Simulation summary

| Compound | Symmetry | Case | Functional | Remark | Result |
|---|---|---|---|---|---|
| Zn monomer on monolayer WSe$_2$ | - | - | r²SCAN+rVV10 | - | nearest Se neighbor distance at the minimum-energy binding site 3.47 Å; Δz from the clean surface's topmost atom, at the most stable binding site 2.91 Å; Bader charge q in the most favorable site 0.05 e; magnitude of the adatom's Hirshfeld magnetic moment (spin only) at the lowest-energy site 0.00 μ_B |
| CH$_3$I surface species on C54-TiSi$_2$(131) with Si and Ti in the outermost layer (axis lengths a < b < c) | - | - | detailed balance with unit sticking on rev-vdW-DF2 | this method missed its lab check on binding energies | log10(k$_d$/s⁻¹) for desorption at 200 °C 4.3; log10(k$_d$/s⁻¹) for desorption at 300 °C 6.1; log10(k$_d$/s⁻¹) for desorption at 400 °C 7.4 |
| beta-Ga2O3 | C2/m | Cl on O's site next to Zn on Ga's site, in its lowest form at each charge | DD-r²SCAN | not checked against measurements | trap level E$_t$ − E$_v$ (+/0) 1.20 eV; pressure dependence of the (+1/0) level above E$_V$, d(E$_T$ − E$_V$)/dP -12 meV/GPa; d[E$_C$ − ε(+1/0)]/dP 57 meV/GPa |
| hexagonal La$_2$O$_3$ | No. 164 | defect pair of a vacancy on the O sublattice and La-site Hf, charge +3, on the O site with 4 La at 2.37 to 2.45 Å, atom: Hf with 6 O at 2.12 to 2.16 Å, part of the defect | PBEsol ΔSCF on r²SCAN geometries | such values missed their lab check, which had only other elements; the frozen core may make Hf's shifts 10 to 20% too large | ΔE$_B$(Hf 4f) relative to Hf_La (q = +1) 0.06 eV |
| baddeleyite-type HfO$_2$ | - | defect pair of Hf-site Ta and O-site N, charge -1, spin 1/2, on the O site with 4 Hf at a mean 2.20 Å, about C1 symmetry, nucleus: Ta with 6 O at 2.05 to 2.24 Å and 1 N at 2.12 Å, part of the defect and with the most spin | DD-PBE0 on HSE06 geometries | transition-metal guests' couplings missed their lab check; the orbital term is left out, and may be large; the isotropic part lacks core polarization | axial component b of the ¹⁸¹Ta hyperfine tensor (A∥ = A$_{iso}$ + 2b) -66.3 MHz |
| clean Re(0001) single-crystal surface | - | ordered monolayer of the amine C8H19N (R-NH2 → RNH2*, R = octyl), 5.08 molecules/nm², 1 per cell | rev-vdW-DF2 | - | total number of gauche linkages in the tails 0 per cell; average number of bonds anchoring the adsorbate to the surface 1 per molecule; bond length between the molecule's anchoring N atom and the substrate Re 2.32 Å |
| an As vacancy with added O near the interface of Al2O3 on Ga-terminated GaAs(001) | - | 1.7 Å into the GaAs from interface 1, the upper cation-terminated (001) face of GaAs against Al2O3 | HISS | one site in one model; the defect moves or rebonds away from this site; includes a wider rearrangement of the stack; not checked against measurements | E$_{bind}$ of O (isolated-atom reference, positive = stable against loss of the atom), same charge 0 with and without the atom 5.68 eV |
| wurtzite GaN | P63mc | B on Ga's site next to Li on Ga's site, charge -1, spin 1/2, about C1 symmetry, nucleus: Li with 3 N at 1.95 to 1.96 Å, part of the defect, 2.56 Å from the atom with the most spin | DD-PBE0 on HSE06 geometries | - | isotropic HFCC of ⁷Li -4.56 MHz; dipolar HFCC A$_{dip}$ of ⁷Li (A∥ = A$_{iso}$ + 2A_dip) 2.08 MHz; ⁷Li quadrupolar coupling constant C$_Q$ -0.40 MHz; integrated spin magnetization in the atom's Voronoi volume 0.016 electrons |
| F at a subsurface interstitial site of the Ni/Si-terminated NiSi(010) surface | - | in the b < a < c setting, F surface density 1.7 atoms/nm², most stable site at depth d, 2.15 Å ≤ d ≤ 4.3 Å | rev-vdW-DF2 | - | z(F) − z(top atoms of clean surface) -2.35 Å; distance between F and the closest Si atom 1.67 Å; Bader charge on F -0.92 e |
| Zr | No. 194 | under (10$\bar{1}$0)[$\bar{1}$2$\bar{1}$0] shear, all other stress components relaxed | DFT-PBEsol | - | τ$_{true}$(γ = 1.4%) 0.51 GPa; τ$_{true}$(γ = 3.5%) 1.24 GPa; τ$_{true}$(γ = 5.2%) 1.73 GPa; τ$_{true}$(γ = 6.1%) 1.87 GPa; τ$_{true}$(γ = 7%) 1.92 GPa; τ$_{true}$(γ = 7.4%) 1.89 GPa |
| an extra Ir atom in amorphous LaAlO3 | - | charge 0, mean over cells' lowest sites | DD-PBE0 on r²SCAN geometries | not checked against measurements; a learned potential made the glass | insertion energy relative to an isolated Ir atom -2.97 eV |
| solid BiNi(thd)2(hfac)3 | - | disordered molecular crystal modeled as ordered, space group P21/c, 4 formula units in the primitive cell | r²SCAN+rVV10//rev-vdW-DF2 | the same calculation in rev-vdW-DF2 missed its lab check on differences between like compounds | electronic energy change on sublimation (no vibrational terms) 215.1 kJ/mol; estimated sublimation enthalpy ΔH$_{sub}$ at 298 K (static ΔE$_{sub}$ − 2RT) 210.1 kJ/mol |
| OH-terminated anatase TiO$_2$(001) with 4.7 terminal OH groups per nm² | - | reaction O-H* + SiH2(NEt2)2 → O-SiH2(NEt2)* + HNEt2 (first ligand exchange), cell cross-section 1.28 nm² parallel to the surface | r²SCAN+rVV10 | the saddle covers only a later part of the step | q$_B$(reacting Si, TS) 2.97 e; q$_B$(reacting N, TS) -1.35 e |
| reaction Ir(MeCp)* + O* → Ir(cyclo[C(CH2)CHCHCHCH])* + OH* on Ir(100) | - | - | harmonic transition-state theory on r²SCAN+rVV10//rev-vdW-DF2 | the same calculation in rev-vdW-DF2 missed its lab check on barriers | log10 of the forward rate constant in s⁻¹ at 200 °C, per site at unit coverages 2.3; log10 of the forward rate constant in s⁻¹ at 300 °C, per site at unit coverages 4.1; log10 of the forward rate constant in s⁻¹ at 400 °C, per site at unit coverages 5.3 |
| In$_2$O$_3$ in the amorphous state | - | O atom (bonded to 4 In; 3.23 Å from the defect) at interstitial H (charge +1; as a hydroxyl; nearest metals In at 2.5 Å, In at 2.6 Å, In at 2.7 Å, In at 2.8 Å and In at 3.0 Å) | DFT-r2SCAN | such values missed their lab check; a learned potential made the glass | C_Q(¹⁷O) -3.21 MHz; η$_Q$ 0.66 |
| Mo at the Σ3 (112)[1-10] symmetric tilt grain boundary in fcc Rh | - | substituting for Rh, 2.83 solute atoms per nm² | r²SCAN + Landauer transport | this method missed its lab check on pure metals' clean boundaries; the solute hardly binds there; the solute's site lies off the boundary plane; may not be converged | RA_doped − RA_clean 0.074 fΩ m²; resistance–area product (RA) 0.441 fΩ m²; mean electron reflection probability 50.5 %; specific Landauer conductance (per unit area) 1.144 ×10¹⁵ S/m² |